Computed values

W2Mo3 in C2/m, (100) surface, 19.2 Å film
functional: PET-MAD-S 1.6 (machine-learned potential)
surface energy γ: 3.3 J/m2